Simulation summary

AgPt<sub>2</sub>Pd<sub>2</sub>Sr [Imm2]
functional: r2SCAN meta-GGA
average distance from Pt to its 6 nearest neighbors: 2.691 angstrom

BaPtO3 [C2/m]
functional: r2SCAN meta-GGA
average distance from Pt to its 6 nearest neighbors: 2.035 angstrom